Computed values

BiHgLiF6 in P3, No. 143, +0.5% uniaxial strain parallel to [0001]
functional: DFT-r2SCAN
theoretical energy band gap: 3.58 eV

InCo2Ge2 in C2/m, No. 12
functional: HISS
theoretical energy band gap: 0.00 eV